Calculated properties

According to transition-state theory on HSE06-D3(BJ)//r²SCAN+rVV10, the reaction O-H* + HfCl4 → O-HfCl3* + HCl at a full inhibitor layer of tris(dimethylamino)(methyl)silane (bound by SiMe(NMe2)3 + H* → SiC5H15N2* + C2H7N; 1.4 per nm²), less one molecule per cell, on amorphous SiO2 with 4.1 OH per nm² (1.45 nm² cell, gas at 10 Pa) (remark: not checked against measurements; one patch of a glass that a learned potential made; the slab has a lower form; with estimated vibrations) has a log10 of net reaction events per site per second at 150 °C, disregarding competing reactions of 4.1, a log10 of net reaction events per site per second at 250 °C, disregarding competing reactions of 4.1 and a log10 of net reaction events per site per second at 350 °C, disregarding competing reactions of 4.1.